Computed values

According to one-shot HSE06 on r²SCAN+rVV10 orbitals and geometries, an isolated slab with 6 metal-atom layers built from bulk P21/c Hf0.5Zr0.5O2 in the (001) orientation (Hf and Zr in alternate planes, 2×1 cell, bare, doped with 2 N for O and 1 O vacancy per 53 Å² cell, dopants in the middle layers) (remark: not checked against measurements; the doped film is only metastable) has a ΔE_sol (reactant NH3, product H2O) of 2.989 eV per N.

At the r²SCAN+rVV10 level, an isolated slab with 6 metal-atom layers built from bulk P21/c ZrO2 in the (111) orientation (bare, doped with 2 N for O and 1 O vacancy per 49 Å² cell, dopants in the outermost cation layer) (remark: not checked against measurements) shows a ΔE_sol (reactant NH3, product H2O) of 2.688 eV per N and a doping-induced change in the vacuum level difference (dopant-side surface minus opposite surface) of -0.68 eV.